First-principles data

Ni2SrGe (space group P63/mmc)
functional: r2SCAN
remark: not checked against measurements
Ge s-state weight in the summed PDOS at EF: 1 %
PDOS_Ge-p(EF)/ΣPDOS(EF): 22 %